[DFT-PBEsol] CaPtZnAl2 (I4mm): room-temperature resistivity = 14.2 μΩ·cm
[DFT-PBEsol] ordered Ta0.5Nb0.5V2 (F-43m): room-temperature resistivity = 92.6 μΩ·cm
[DFT (r2SCAN)] NbRuIrCo (Pmmm): room-temperature resistivity = 12.4 μΩ·cm
[DFT-PBEsol] SrRuRhAs2 (I-4m2): room-temperature resistivity = 44.8 μΩ·cm
[DFT-PBEsol] PdCuGa4 (P4/mmm): room-temperature resistivity = 9.8 μΩ·cm
[DFT (r2SCAN)] HfAl7 (Fm-3m): room-temperature resistivity = 15.1 μΩ·cm
[DFT-PBEsol] Y2Cu2Te (P-6m2): room-temperature resistivity = 44.0 μΩ·cm
[DFT (r2SCAN)] Hf2GaN (R3m): room-temperature resistivity = 23.6 μΩ·cm
[DFT (r2SCAN)] Sr2Pd (I4/mmm): room-temperature resistivity = 19.7 μΩ·cm
[DFT-PBEsol] Ti4AuSiC2 (P-6m2): room-temperature resistivity = 40.8 μΩ·cm
[DFT-PBEsol] W3Ti (Pm-3n): room-temperature resistivity = 52.1 μΩ·cm
[DFT-PBEsol] TiAuZnGa (Pmmm): room-temperature resistivity = 16.1 μΩ·cm
[DFT-PBEsol] BaLi3 (Pmmm): room-temperature resistivity = 47.3 μΩ·cm
[DFT-PBEsol] NbTiN (P31m) (remark: doubtful): room-temperature resistivity = 62.5 μΩ·cm
[DFT-PBEsol] Ti2Si (P-62m): room-temperature resistivity = 27.8 μΩ·cm
[DFT-PBEsol] V3PdCu (I4mm): room-temperature resistivity = 38.2 μΩ·cm